ordered PbS0.25Se0.5Te0.25 (Imma) (Imma order with 46% unlike pairs) was studied in HSE, where its volume per atom equals 30.0 Å3/atom.